Calculated properties

GeSi2O6 (C2), +2% uniaxial strain along [001], other dimensions held / PET-OMAD-S (machine-learned potential) / lowest zone-center optical phonon frequency (negative if imaginary): 118.1 cm⁻¹